Simulation summary

## orthorhombic YFe2CoH6 (space group Amm2, no. 38)
MACE-MPA-0 (machine-learned potential) results
remark: doubtful: it relaxed to a cell whose proportions differ from the given one's by over 8%; without LO-TO splitting
highest zone-center phonon: 1601 cm⁻¹

## CaPb3 (space group Pm-3m)
RPBE results
remark: without LO-TO splitting
highest zone-center phonon: 138 cm⁻¹